Simulation summary

Within r²SCAN+rVV10, one Cl2 molecule in non-crystalline SiO2 of normal mass density from a bond-switching simulation (static geometry at the minimum-energy site of one simulation cell, centre 3.1 Å from the closest atom of the guest-free glass, closest contact Cl···O = 2.68 Å) (remark: the glass is a bond-switching model) is found to have a highest harmonic frequency of the guest (host atoms fixed) of 540 cm⁻¹, a harmonic wavenumber ν̃ of the 2nd highest guest mode in a rigid glass matrix of 110 cm⁻¹, a 3rd highest harmonic vibrational wavenumber of the guest in the rigid glass of 100 cm⁻¹, a 4th highest harmonic frequency from the guest-only partial Hessian of 80 cm⁻¹, a 5th highest harmonic frequency from the guest-only partial Hessian of 70 cm⁻¹ and a 6th highest harmonic frequency from the guest-only partial Hessian of 60 cm⁻¹.